{"formula": "bare TiN(100) versus amorphous SiO2 with 4.1 OH per nm²", "case": "initial uptake of bis(cyclopentadienyl)ruthenium after the inhibitor butanal (100 Pa; a full layer wherever it stays), precursor at 10 Pa", "xc": "transition-state theory on rev-vdW-DF2//r2SCAN+rVV10 (no better than guessing on published processes)", "remark": "this method missed its lab check on sticking probabilities; first steps on ideal surfaces, not a film's selectivity; one patch of a glass that a learned potential made; the limits are for a further step that takes 1 s or no time; the slab has a lower form; this approach missed its lab check on selectivity; uptake on TiN(100) is rough", "lower limit of lg(r_TiN(100)/r_SiO₂) at 150 °C": -34.3, "lower limit of lg(r_TiN(100)/r_SiO₂) at 250 °C": -30.9, "lower limit of lg(r_TiN(100)/r_SiO₂) at 350 °C": -28.6, "upper estimate of the log10 relative uptake rate, TiN (100) versus SiO₂, at 150 °C": -22.0, "upper estimate of the log10 relative uptake rate, TiN (100) versus SiO₂, at 250 °C": -18.6, "upper estimate of the log10 relative uptake rate, TiN (100) versus SiO₂, at 350 °C": -16.3}
{"formula": "non-crystalline InGaZnO₄ formed by cooling at 3 kelvin per picosecond", "case": "O atom (bonded to 3 In and 1 Zn at 2.07 to 2.25 Å), melt-quench model no. 3, without defects", "xc": "r2SCAN with semicore states", "remark": "such values missed their lab check; a learned potential made the glass", "¹⁷O quadrupolar coupling constant C_Q [MHz]": -1.73}
{"formula": "gas-phase reaction Ru(EtCp)(dmpd) + NH3 → Ru(dmpd)(NH2) + EtCpH", "case": "dmpd: 2,4-dimethylpentadienyl", "xc": "PBE0-D3(BJ)", "remark": "not checked against measurements", "ΔH(298 K) of reaction [kJ/mol]": 237.0, "ΔrS(298 K, 1 bar) [J/(mol K)]": 54}
{"formula": "bare Al(111)", "case": "surface Al atom (bonded to 9 Al; level with the surface's top heavy atom; one of 16 alike)", "xc": "RPBE ΔSCF on r2SCAN+rVV10 geometries", "remark": "its lab check passed, but had no case like this", "Al 2p3/2 binding energy (referenced to the Fermi level, calibrated to one measured line) [eV]": 72.62, "Al 2p3/2 BE shift from the substrate signal [eV]": -0.03}
{"formula": "alpha-Al2O3", "sg": "R-3c", "case": "S on O's site", "xc": "r2SCAN with HSE06 band edges", "0–0 transition energy for electron capture starting from charge state +1 [eV]": 6.12, "Franck-Condon shift dFC for capture of an electron by a center of charge +1 [eV]": 1.13, "⟨ħω⟩ (e⁻ capture, initial q = +1) [meV]": 81, "lower bound on the HR factor for electron capture at charge +1": 14.0, "classical ΔEb for nonradiative electron capture at charge +1 [eV]": 5.51, "full width at half maximum of the emission band at 300 K for electron capture at charge +1 [eV]": 0.74}
{"formula": "zinc-blende AlAs", "case": "F_As, uncharged, F shifted off its lattice site, akin to an interstitial next to a vacancy, 1E20 defects per cm³", "xc": "r2SCAN + T-matrix and Boltzmann transport", "remark": "this method missed its lab check", "mean phonon-defect scattering rate τ⁻¹ at a frequency of 0.5 THz [ns⁻¹]": 0.056, "mean phonon-defect scattering rate τ⁻¹ at a frequency of 1 THz [ns⁻¹]": 1.0, "mean phonon-defect scattering rate τ⁻¹ at a frequency of 1.5 THz [ns⁻¹]": 7.2, "mean phonon-defect scattering rate τ⁻¹ at a frequency of 2 THz [ns⁻¹]": 42, "mean phonon-defect scattering rate τ⁻¹ at a frequency of 3 THz [ns⁻¹]": 74, "mean phonon-defect scattering rate τ⁻¹ at a frequency of 4 THz [ns⁻¹]": 96}
{"formula": "the reaction MoOCl4* → MoOCl3* + Cl* on Si-terminated tetragonal MoSi2(112) precovered with 12.1 O per nm²", "case": "1.24 nm² cell", "xc": "optB88-vdW//rev-vdW-DF2", "remark": "the same calculation in rev-vdW-DF2 missed its lab check on clean surfaces' barriers; the layer has a lower arrangement that the search missed; the surface itself rearranges; may include a further rebuilding of the surface; any barrier to entering the layer is left out; the top lies below the separated reactants or products", "saddle-point energy with respect to the gaseous reactant [eV]": -1.95}
{"formula": "gaseous MoCl2Br3", "case": "name: tribromodichloromolybdenum", "xc": "ωB97X-D3(BJ)", "ZPE correction [eV]": 0.158, "harmonic wavenumber of the lowest-frequency vibration [cm^-1]": 14, "highest harmonic frequency [cm^-1]": 484}